Crystal  System  Theory  Remark  E_B(Cu 2p3/2) (E_F = 0, calibrated to one experimental line) [eV]  Cu 2p3/2 binding energy shift relative to the substrate peak [eV]  Initial-state term of ΔE_B(Cu 2p3/2) relative to the substrate line [eV]  Final-state component of the Cu 2p3/2 CLS (referenced to the substrate line) [eV]
bare Cu(111) slab  surface Cu atom (bonded to 9 Cu, and to Si of the adsorbate; level with the adsorbate-free surface's top heavy atom; Cu-Cu 2.50 to 2.59 Å, Cu-adsorbate Si 2.57 Å) beside reacted SiH3(NiPr2) (split into C6H16NSi (on Cu) and H (on Cu)), adsorbed at an areal density of 1.14/nm²  r²SCAN ΔSCF on r²SCAN+rVV10 geometries  its lab check passed, but had no case like this; other products may be lower  932.74  -0.06  -0.14  0.08